Relaxed structures from a DFT study of the aqueous oxidation of the Si-Ge bond of Si(OH)3-GeH3 (a cluster model of SiGe) by H2O2 with HF; 3 further explicit waters, its parts already together, multistep oxidation

They can include metastable forms and fragments. Learned potentials proposed many of the starting structures.

The reactants' complex (1 F, 1 Ge, 15 H, 8 O and 1 Si atoms, singlet), relaxed in B3LYP-D4 in a continuum of water:
26
pbc="F F F"
O 1.233 2.597 -0.845
Si 0.081 1.497 -0.437
O -0.013 0.444 -1.704
O 0.709 0.792 0.915
Ge -2.065 2.418 0.055
O 2.652 -1.114 0.893
O 2.026 -2.169 0.137
F -1.677 -1.583 -1.321
O -1.121 -0.403 2.504
O -0.631 -2.373 0.653
O 2.137 -1.187 -2.327
H 1.166 3.045 -1.702
H -0.686 -0.281 -1.648
H 0.066 0.408 1.565
H -3.011 1.31 0.563
H -2.697 3.056 -1.198
H -1.961 3.498 1.151
H 1.957 -0.404 0.907
H 2.129 -1.857 -0.812
H -1.217 -1.955 -0.423
H -0.951 -0.538 3.45
H -1.994 0.02 2.451
H -0.841 -1.731 1.375
H 0.35 -2.299 0.503
H 1.422 -0.519 -2.205
H 2.94 -0.672 -2.5

The products' complex (1 F, 1 Ge, 15 H, 8 O and 1 Si atoms, singlet), relaxed in B3LYP-D4 in a continuum of water:
26
pbc="F F F"
O -1.637 0.651 -1.099
Si -1.881 0.166 0.424
O -1.012 0.99 1.521
O -1.667 -1.436 0.486
Ge -2.345 -2.797 1.513
O 1.618 -0.455 -2.377
O 1.134 -1.856 -0.039
F -3.413 0.477 0.837
O 1.614 0.391 1.378
O 2.101 1.834 -0.885
O -0.314 2.898 -1.562
H -1.181 1.527 -1.266
H -0.034 0.82 1.555
H 2.048 1.408 0.006
H -2.457 -2.251 2.943
H -1.303 -3.909 1.365
H -3.705 -3.148 0.897
H 2.406 -0.742 -2.863
H 0.161 -1.859 0.066
H 2.168 0.293 2.167
H 1.292 -1.443 -0.923
H 1.552 -0.509 0.955
H 0.599 2.626 -1.293
H 2.938 2.321 -0.906
H 1.875 0.394 -1.948
H -0.557 3.613 -0.954

An intermediate (1 F, 1 Ge, 15 H, 8 O and 1 Si atoms, singlet), relaxed in B3LYP-D4 in a continuum of water:
26
pbc="F F F"
O 1.307 -0.596 0.241
Si 0.561 0.649 1.104
O -0.745 0.749 -0.298
O 0.986 2.184 0.602
Ge -1.249 0.183 2.62
O 1.626 0.567 2.513
O 3.031 0.851 2.184
F 0.563 -1.029 -3.68
O 0.189 -2.161 -1.619
O 0.092 1.449 -2.674
O -2.314 -1.4 -0.751
H 2.049 -1.015 0.703
H -0.406 1.038 -1.209
H 1.744 2.549 1.081
H -1.985 -1.117 2.213
H -2.303 1.314 2.57
H -0.826 0.017 4.095
H -3.077 -1.277 -1.337
H 3.253 1.516 2.859
H 0.396 -1.551 -2.776
H 0.926 1.942 -2.622
H 0.651 -1.614 -0.924
H 0.318 0.605 -3.126
H -0.764 -2.056 -1.395
H -2.672 -1.769 0.074
H -1.35 -0.027 -0.447

An intermediate (1 F, 1 Ge, 15 H, 8 O and 1 Si atoms, singlet), relaxed in B3LYP-D4 in a continuum of water:
26
pbc="F F F"
O 0.492 -1.395 1.258
Si 0.061 0.242 1.133
O 0.84 1.028 -0.147
O -1.267 -0.119 -0.008
Ge -1.487 1.224 2.718
O 1.269 0.813 2.341
O 2.672 0.76 1.892
F -0.205 0.291 -3.874
O 1.053 -2.757 -1.032
O -0.893 -1.44 -2.067
O 0.008 2.107 -2.372
H 1.146 -1.58 1.948
H 1.741 1.314 0.076
H -2.065 -0.473 0.411
H -1.09 1.124 4.209
H -2.897 0.586 2.601
H -1.686 2.734 2.426
H -0.854 2.527 -2.222
H 2.985 -0.086 2.259
H -0.103 -2.029 -1.79
H -1.077 -0.833 -1.196
H 0.906 -2.344 -0.141
H -0.603 -0.836 -2.809
H 0.882 -3.704 -0.913
H -0.118 1.138 -3.213
H 0.29 1.711 -1.488
